the reaction Rh(acac)(cod)* → Rh(CH3C(O)CHC(CH2)O)(cod)* + H* on Rh(111) precovered with 5.1 O per nm², 1.57 nm² cell, acac: acetylacetonate, cod: 1,5-cyclooctadiene / rev-vdW-DF2 / C-H separation at the saddle point for the dissociating bond: 1.45 Å / magnitude of the TS imaginary frequency with the slab atoms held fixed: 725 cm-1 / net Bader charge of the adsorbate at the transition state: 0.01 e / ZPE difference between transition state and initial state: -0.13 eV
the aqueous cleavage of the Si-Si bond of SiH(OSiH3)2-SiH3 (a cluster model of silicon's native oxide) by NH2O⁻, 3 further explicit waters, etchant at 1 mol/L, associative path / ωB97M-V/SMD//B3LYP-D4 (remark: this method missed its lab check) / gas-phase electronic energy component of the Gibbs free energy of activation at 25 °C: 64.7 kJ/mol / solvation contribution to the Gibbs free energy of activation (implicit solvent, 25 °C): -8.3 kJ/mol / zero-point vibrational energy (ZPVE) contribution to the Gibbs energy of activation at 25 °C: -20.5 kJ/mol / ΔH_therm contribution to ΔG‡(25 °C): 1.0 kJ/mol / entropic component of the activation free energy (−TΔS, 25 °C): -3.7 kJ/mol
O interstitial defect in a low-density amorphous InGaZnO4 network (4.75 g cm⁻³), site whose relaxed geometry at charge 0 is a peroxide anion, cation neighbors In at 2.17 and 2.25 Å for one O, Zn at 2.09 Å and In at 2.16 Å for its partner / hybrid DFT (HSE06) (remark: a learned potential made the glass; not checked against measurements, and a related check on crystals missed; a single hole may be bound too weakly; one site in one model; includes a lasting rearrangement of the glass) / (1-/2-) thermodynamic transition level above the valence band edge: 1.12 eV
2H-molybdenum(IV) selenide in P6_3/mmc, Cd_Mo defect / DD-RSH-CAM / nearest-neighbour Cd–Se distance, charge state +1: 2.69 Å / distance of the Cd atom from the lattice site, charge +1: 0.18 Å / nearest-neighbour Cd–Se distance, charge state 0: 2.70 Å / distance of the Cd atom from the lattice site, charge 0: 0.17 Å / nearest-neighbour Cd–Se distance, charge state -1: 2.69 Å / distance of the Cd atom from the lattice site, charge -1: 0.09 Å
amorphous InGaZnO_x (In/Ga/Zn molar ratio 5/1/6), Zn atom (bonded to 4 O; to 5 O without the defect; 2.53 Å from the defect) at an O vacancy (charge +2; the missing O was bonded to 4 Zn; nearest metals Zn at 2.5 Å, Zn at 2.6 Å, Zn at 2.6 Å, Zn at 2.9 Å and Zn at 3.0 Å) / DFT (r2SCAN) (remark: not checked against measurements; a learned potential made the glass; without the cell's charged background, about 0.2 eV higher per unit of positive charge; with the core hole its sign may differ) / initial-state contribution to the Zn 1s binding energy shift from the average over Zn atoms in the defect-free film: 0.40 eV / initial-state contribution to the Zn 1s binding energy shift, referenced to the same atom with no defect present: 0.42 eV
Pt2Si (diplatinum silicide) in I4/mmm, free-standing (101) nanofilm (thickness 0.66 nm), 6-atomic-layer slab, both surfaces Pt-terminated, unrelaxed spacing of 0.82 Å to the subsurface Si layer, T = 300 K, transport along [010] / DFT (r2SCAN) (remark: not checked against measurements) / ballistic conductance normalised to width: 4.17 G₀/nm / area-specific ballistic conductance G_bal/A: 0.491 ×10¹⁵ S/m² / conductance per unit cross section relative to bulk in the ballistic limit: 0.989 / electrical conductivity normalized to the bulk value for the same constant relaxation time: 0.931
an N dangling bond (backed by two Si and one Al) near the interface of Si3N4 on the polar faces of Al0.25Ga0.75N, 1.2 Å into the amorphous Si3N4 from interface 1, the metal face, (0001), of Al0.25Ga0.75N against Si3N4, total charge 0, reaction: N-H → bare N + H on a nearby anion / DFT (r2SCAN) (remark: one path at one site in one model; not checked against measurements) / Ea,fwd: 0.70 eV / reverse barrier: 0.76 eV / ΔE_rxn: -0.05 eV
wurtzite aluminium nitride in P6_3mc, Pd_Al defect, charge 0, spin 3/2, about C3v symmetry, nucleus: N with 4 Al at 1.88 to 1.90 Å, 4.8 Å from the atom with the most spin, mean of 6 alike / hybrid DFT (HSE06) / smallest-magnitude principal value of the ¹⁴N hyperfine tensor: 0.40 MHz / ¹⁴N A-tensor eigenvalue of intermediate magnitude: 0.41 MHz / ¹⁴N hyperfine A-tensor eigenvalue with the largest absolute value: 1.34 MHz / core polarisation term of the ¹⁴N isotropic HFCC: -0.26 MHz
splitting of chemisorbed HCl into chlorine and hydrogen adatoms on Mo(321) pre-covered by chlorine at 7.2 atoms/nm², in-plane cell area 1.11 nm² / harmonic transition-state theory on optB88-vdW//rev-vdW-DF2 (remark: the same calculation in rev-vdW-DF2 missed its lab check on clean surfaces' barriers; the saddle has no imaginary mode on a rigid slab; any barrier to entering the layer is left out; the saddle is mainly another motion than the bond's breaking) / log10 of the reactive sticking probability at 300 °C, assuming no blocking by the layer: -0.2
elementary step SiH3CH3* → SiH2CH3* + H* on tetragonal MoSi2(112) (Si termination) with (CH3)3CN pre-adsorbed at 2.4 per nm², in-plane cell area 1.65 nm² / optB88-vdW//rev-vdW-DF2 (remark: the same calculation in rev-vdW-DF2 missed its lab check on clean surfaces' barriers) / activation barrier relative to the adsorbed reactant: 1.29 eV / transition-state energy relative to the separately adsorbed products: 1.88 eV / transition-state energy relative to the gas-phase reactant: 0.88 eV
tetragonal (P42/nmc) phase of ZrO2 doped with Be on 3.12% of cation sites, with 1.56% of the O sites vacant for charge compensation, coherent with the (001) plane of the polar phase at 0% biaxial strain, in its own most stable orientation, one SQS supercell (Zr31BeO63) / r2SCAN+rVV10 / mean bond distance of Be to its bonded neighbours: 1.675 Å / effective coordination of Zr atoms: 6.3
amorphous In-Zn-O with In:Zn = 1:2, O atom (bonded to 2 In and 2 Zn; 3.36 Å from the defect) at interstitial H (charge -1; as a hydroxyl; nearest metals Zn at 2.5 Å, In at 2.8 Å, Zn at 2.9 Å, Zn at 3.1 Å and In at 3.1 Å) / DFT (r2SCAN) (remark: such values missed their lab check; a learned potential made the glass; it may ionize in a larger cell; metals trap two of the electrons, and in HSE06 such forms are almost never as stable as charge +1) / ¹⁷O quadrupolar coupling constant C_Q: 4.63 MHz / quadrupolar asymmetry parameter ηQ: 0.19
Si/Ce co-doped tetragonal HfO2 (P42/nmc) with 6.25% Si and 6.25% Ce on the cation sites, fully relaxed, single Hf28Si2Ce2O64 SQS / DFT-PBEsol (remark: the same calculation in r2SCAN+rVV10 missed its lab check; the tetragonal cell is distorted, and is tetragonal only on average) / energy relative to the polar orthorhombic Pca2_1 phase: -48.9 meV per formula unit
rutile (titania), Ru_Ti defect, charge +2, spin 1, about C2 symmetry, nucleus: Ti with 6 O at 1.83 to 2.12 Å, 3.04 Å from the atom with the most spin, mean of 2 alike / r2SCAN on HSE06 geometries (remark: hardly checked against measurements for such a metal; in a test radical the isotropic part was over 25% off the all-electron value) / isotropic hyperfine parameter a for ⁴⁷Ti: -5.83 MHz / axial component of the ⁴⁷Ti hyperfine tensor, (A∥ − a_iso)/2: -0.78 MHz
SiH3(NiPr2) adsorbed at the bare (0001) face of β-Si3N4, undissociated, 0.67 molecules/nm² / rev-vdW-DF2//r2SCAN+rVV10 (remark: not checked against measurements; the surface is metastable, as it has a lower form; at best metastable, as a reacted form is lower in r2SCAN+rVV10) / E_slab+ads − E_slab − E_ads,free: -1.52 eV
rutile stannic oxide, Ir_Sn defect, charge +1, spin 1, about D2h symmetry, nucleus: Sn with 6 O at 2.06 to 2.07 Å, 4.77 Å from the atom with the most spin, mean of 4 alike / DD-PBE0 on HSE06 geometries / ∫(ρ↑ − ρ↓) dV over the atom's Voronoi cell: 0.000 electrons
surface reaction HCOOH_ads → HCOO_ads + H_ads on Ir(111) with 2.9 × 10¹⁴ cm⁻² of preadsorbed PF3, in-plane cell area 1.03 nm² / optB88-vdW//rev-vdW-DF2 (remark: not checked against measurements) / surface reaction energy ΔE, each adsorbate in its own cell: -0.57 eV
zinc blende cadmium(II) telluride, Cr_Cd defect, at the chemical-potential limit giving the lowest formation energy, Δμ(Cr) = 0 eV, Δμ(Cd) = -0.23 eV (elemental references) / r2SCAN+rVV10 with HSE06 band edges (remark: not checked against measurements) / formation energy at the VBM for charge state +1: 0.55 eV / formation energy at the VBM for charge state 0: 0.94 eV / formation energy at the VBM for charge state -1: 2.20 eV / E_form (EF at midgap): 0.94 eV
SiCl2F2* → SiClF2* + Cl* on the Si-terminated Mo5Si3(110) surface / rev-vdW-DF2 / Si-Cl separation at the saddle point for the dissociating bond: 2.18 Å / magnitude of the TS imaginary frequency with the slab atoms held fixed: 81 cm-1 / net Bader charge of the adsorbate at the transition state: -0.25 e / ZPE difference between transition state and initial state: -0.02 eV
amorphous Ga-Zn-O with Ga:Zn = 1:2, O atom (neighbours Ga at 1.83 Å (which has 4 O), Ga at 1.95 Å (5 O), Zn at 2.14 Å (4 O), Zn at 2.37 Å (5 O); 2.97 Å from the defect) at an O vacancy (charge +2; the missing O was bonded to 2 Ga and 1 Zn; nearest metals Zn at 2.8 Å, Ga at 2.9 Å, Ga at 3.0 Å, Zn at 3.0 Å and Ga at 3.3 Å), 1 eV broadening applied, energy calibrant: measured ZnO peak / r2SCAN with half a core hole (remark: not checked against measurements; a learned potential made the glass; includes a lasting rearrangement of the glass) / O K-edge absorption cross section at the 1st of 3 peaks: 1.34 Mb / maximum cross-section σ_max of O K-edge absorption peak 2 of 3: 0.57 Mb / absolute height of the 3rd of 3 oxygen K-edge absorption peaks: 0.60 Mb
amorphous In-Ga-Zn oxide (In:Ga:Zn = 2:1:3), metal with a share of the trapped electrons at an O vacancy holding one H (charge -1; with two electrons trapped on metals) / r2SCAN ΔSCF (remark: not checked against measurements; a learned potential made the glass; without the cell's charged background, about 0.2 eV higher per unit of positive charge; most sites may ionize in a larger cell; some sites aren't minima in HSE06; some sites include a lasting rearrangement of the glass; most sites are probably less stable than at charge +1) / mean shift in Zn 2p core-electron binding energy (ΔCEBE) across 10 sites where the atom is zinc, measured from that element's average in the defect-free film: 0.00 eV / lowest Zn 2p chemical shift from the mean zinc binding energy in the defect-free film (10 sites where the atom is zinc): -0.40 eV / Zn 2p BE shift vs. the defect-free film's Zn mean (highest of 10 sites occupied by Zn): 0.56 eV
bare W(110) slab, C atom (bonded to 3 H and N; one of 6 alike) of intact adsorbed SiH(NMe2)3, adsorbed at an areal density of 0.88/nm² / PBEsol ΔSCF on r2SCAN+rVV10 geometries (remark: its lab check passed, but had no case like this; at best metastable, as a reacted form is lower) / C 1s core-level binding energy relative to EF (calibrated against one experimental peak): 285.57 eV
α-quartz GeO2 in P3121, Mg on Ge's site, charge +1, spin 3/2, about C2 symmetry, nucleus: Mg with 4 O at 1.90 to 1.97 Å, part of the defect, 1.97 Å from the atom with the most spin / DD-PBE0 on HSE06 geometries (remark: a lower, rearranged state exists; the ground state is unsure; the isotropic part lacks core polarization) / A_iso(²⁵Mg): 4.84 MHz / ²⁵Mg axial hyperfine parameter b (A∥ = a + 2b): -0.07 MHz
initially bare α-MoO3(010), after replacing 3.1 O per nm² by S, reaction O(surface) + 1/2 S2(g) → S(surface) + 1/2 O2(g), surface area of 1.29 nm² per cell / rev-vdW-DF2//r2SCAN+rVV10 (remark: not checked against measurements; the slab may be too thin) / average ΔE of reaction over the coverage range from zero to the present coverage: 1.51 eV
gaseous Cr(C2Me2)(CO)4⁺, doublet, cation of: (2-butyne)tetracarbonylchromium / ωB97X-D3(BJ) / Hirshfeld charge on Cr: 0.38 e / Hirshfeld charge on the 2-butyne ligand: 0.19 e / lowest sum of C and O Hirshfeld charges within one carbonyl ligand: 0.07 e / maximum Hirshfeld ligand charge q_max(CO): 0.15 e / Hirshfeld spin population on the Cr atom: 0.84 / Hirshfeld spin population on the 2-butyne ligand: -0.02
the reaction TiCl2* → TiCl* + Cl* on Si/Ti-terminated Ti5Si3(0001) / harmonic transition-state theory on rev-vdW-DF2 (remark: this method missed its lab check on barriers; the program warned about an electronic state) / log₁₀ of the forward rate constant kf (s⁻¹) at 200 °C: 9.0 / log₁₀ of the forward rate constant kf (s⁻¹) at 300 °C: 9.6 / log₁₀ of the forward rate constant kf (s⁻¹) at 400 °C: 10.1 / log10(k_rev/s⁻¹) at 300 °C, per site at unit coverages: 5.6
clean, distorted cubic TaN(100) surface, Cl atom (bonded to Si) of intact adsorbed Si2Cl6, adsorbed at an areal density of 0.65/nm² / r2SCAN ΔSCF on r2SCAN+rVV10 geometries (remark: not checked against measurements; the thin slab distorts; the surface is metastable, as it has a lower form; partly dissociated, with a bond stretched by over 18%; the slab is probably too thin, so it may be 0.4 eV off) / Cl 2p3/2 BE shift, initial-state part (adsorbate-free surface WF added, reference: Cl bonded to Si in gas-phase Si2Cl6): -1.31 eV
aqueous cleavage of the Si-O bond of SiH(SiH3)2-OH (a cluster model of silicon) by water (helped by H3PO4), extra explicit waters: 3, etchant: 1 M, mechanism: associative / LC-ωPBE-D3(BJ)/SMD//B3LYP-D4 (remark: this method missed its lab check) / Gibbs free energy of activation ΔG‡ at 25 °C for the greatest climb from the reactants or any previously reached minimum: 57.6 kJ/mol / decadic logarithm of the Eyring–Polanyi rate per bond in s⁻¹ at 25 °C with etchant at 1 mol dm⁻³: 2.7
gaseous SnOBr, name: bromooxotin / binary-encounter-Bethe (BEB) theory on G0W0 levels//ωB97X-D3(BJ) (remark: not checked against measurements) / total electron-impact ionization cross section at 12 eV: 0.592 Å² / total electron-impact ionization cross section at 15 eV: 2.22 Å² / total electron-impact ionization cross section at 20 eV: 4.67 Å² / total electron-impact ionization cross section at 30 eV: 7.60 Å² / total electron-impact ionization cross section at 50 eV: 9.61 Å² / total electron-impact ionization cross section at 70 eV: 9.80 Å²
ordered Hf0.5Zr0.5O2 in Pc, S_O defect, polar orthorhombic phase, Hf and Zr in alternate (001) planes, charge +1, spin 1/2, on the O site with 2 Hf and 1 Zr at a mean 2.11 Å, about C1 symmetry, nucleus: O with 2 Zr at 2.14 to 2.28 Å and 2 Hf at 2.15 to 2.30 Å, 2.75 Å from the atom with the most spin / r2SCAN on HSE06 geometries (remark: this charge is never the stable one) / electric quadrupole interaction constant eQV_zz/h of O-17: 1.06 MHz / ∫(ρ↑ − ρ↓) dV over the atom's Voronoi cell: 0.060 electrons
GaAs (gallium(III) arsenide) in F-43m, Ga substituting for As at the As-core 60° perfect dislocation, Burgers vector 1/2⟨110⟩, line along ⟨110⟩, glide plane (111), core structure: glide set, with a 5/7 ring and a single period, one defect per 16.0 Å of line / DFT (r2SCAN) / shortest interatomic distance to Ga at the core in charge state 0: 2.37 Å / Loewdin partial charge of the gallium atom at the dislocation core, for overall defect charge 0: -0.05 e / distance r from the core center, most stable site, charge state 0: 0.8 Å / excess Voronoi volume, in the undecorated dislocation core, of the lowest-energy site for defect charge 0: 8.7 %
Al(N(CH3)2)2Br adsorbed on Al-terminated D023-ZrAl3(110) / rev-vdW-DF2 / ΔZPE_ads: 0.05 eV / net QTAIM charge on the adsorbate: -1.07 e / work function change upon adsorption at one adsorbate per 1.47 nm²: -0.32 eV / maximum harmonic vibrational wavenumber of the adsorbate: 3014 cm-1